DFT results

Task: estimate the HSE06 ΔSCF on r2SCAN geometries result for the O self-interstitial (Oᵢ) in InGaZnO₄ (P2/m) (Ga and Zn ordered in rows, charge -2, atom: Zn with 6 O at 2.01 to 2.38 Å, 2.1 Å from the defect) (remark: such values missed their lab check, which had only other elements).
Answer: ΔEB(Zn 2p) relative to the perfect crystal -0.97 eV

Task: estimate the LAK ΔSCF on r2SCAN geometries result for a Zn atom (neighbours O at 1.83, 1.85 and 1.99 Å; nearest metal Ga at 2.75 Å; 2.39 Å from the defect) at an O vacancy (charge +2; the missing O was bonded to 1 Ga and 2 Zn; nearest metals Zn at 2.4 Å, Zn at 2.5 Å, Ga at 3.0 Å, Zn at 3.6 Å and Zn at 3.6 Å) in amorphous 1:1:2 indium-gallium-zinc oxide (remark: not checked against measurements; a learned potential made the glass; without the cell's charged background, about 0.2 eV higher per unit of positive charge).
Answer: ΔEB(Zn 2p) with respect to the pristine-film Zn average 0.73 eV